TiPt4Al (space group F-43m) was studied in MACE-MPA-0 (machine-learned potential), where its lowest Γ-point phonon frequency excluding acoustic modes (imaginary reported as negative) equals -84.87 1/cm.
Within PET-MAD-S 1.6+D3(BJ) (machine-learned potential), demicheleite-(Br) (BiSBr) ((010) biaxial strain, ε = -2%) is found to have a total energy per atom referenced to zero strain of 2.631 meV atom⁻¹ and an average in-plane stress (tensile positive) of -0.779 GPa.